Simulation summary

BiIn<sub>4</sub> (Cmce, No. 64)
functional: r2SCAN+rVV10
In–In nearest-neighbor distance: 3.03 Å
shortest In–Bi distance: 3.20 Å

PdScZn<sub>11</sub> (C2/m, No. 12)
functional: r2SCAN
shortest Pd–Zn distance: 2.53 Å
Zn–Zn nearest-neighbor distance: 2.53 Å
shortest Sc–Zn distance: 3.06 Å

Ag<sub>2</sub>PdSr<sub>4</sub> (C2/m, No. 12)
functional: r2SCAN
R at λ = 450 nm: 52 %
R at λ = 550 nm: 59 %
R at λ = 633 nm: 62 %
R at λ = 650 nm: 63 %

C7H7BO3 (Cc)
functional: r2SCAN+rVV10
⟨V<sub>Bader</sub>⟩(C): 10.4 Å³
⟨V<sub>Bader</sub>⟩(H): 4.8 Å³
⟨V<sub>Bader</sub>⟩(B): 2.0 Å³
⟨V<sub>Bader</sub>⟩(O): 17.7 Å³

ZrAu2 (P6/mmm)
functional: r2SCAN
ρλ along the worst axis: 13.2 ×10⁻¹⁶ Ω m²

GaHfPd (P-62c, No. 190)
functional: r2SCAN
elastic constant C<sub>11</sub>: 255 GPa
elastic constant C<sub>12</sub>: 111 GPa
elastic constant C<sub>13</sub>: 121 GPa
elastic constant C<sub>33</sub>: 211 GPa
elastic constant C<sub>44</sub>: 89.2 GPa

Cu<sub>4</sub>Mg<sub>2</sub>Zn<sub>3</sub> (C2/m, No. 12)
functional: r2SCAN
lightness in the CIE L*a*b* color space: 80
a* coordinate in CIELAB color space: 4
colour coordinate b*: -3
chroma C*: 5

AsCeClO<sub>4</sub> (C2/m, No. 12)
functional: r2SCAN
effective mass of holes in the c direction: 0.66 m0